Computed values

compound & system & theory & remark & ΔE$_B$(O 1s, initial state) with respect to the pristine-film O average [eV] & defect-induced initial-state shift in the O 1s binding energy of the same atom [eV] \\
\hline
reduced-density amorphous InGaZnO$_4$ (ρ = 5.24 g cm⁻³) & O atom (bonded to 1 In, 1 Ga and 1 Zn; to 1 In, 1 Ga and 2 Zn without the defect; 2.75 Å from the defect) at an O vacancy with one H 3.1 Å away (charge -1; as H on metal; the missing O was bonded to 1 In, 2 Ga and 1 Zn; the metals nearest to the vacant site are Zn at 1.6 Å, In at 2.0 Å, Ga at 2.3 Å, In at 3.2 Å and Ga at 3.4 Å) & DFT (r2SCAN) & not checked against measurements; a learned potential made the glass; it may ionize in a larger cell; metals trap two of the electrons, and in HSE06 such forms are almost never as stable as charge +1; without the cell's charged background, about 0.2 eV higher per unit of positive charge; with the core hole its sign may differ & -0.22 & -0.53 \\
indium gallium oxide (amorphous, 1 In per 5 Ga) & O atom (bonded to 1 In and 2 Ga; 2.70 Å from the defect) at interstitial H (charge -1; as a hydroxyl; nearest metals Ga at 2.6 Å, In at 2.7 Å, Ga at 2.8 Å, Ga at 3.1 Å and Ga at 3.2 Å) & DFT (r2SCAN) & not checked against measurements; a learned potential made the glass; metals trap two of the electrons, and in HSE06 such forms are almost never as stable as charge +1; includes a lasting rearrangement of the glass; without the cell's charged background, about 0.2 eV higher per unit of positive charge; with the core hole its sign may differ & 0.20 & 0.07 \\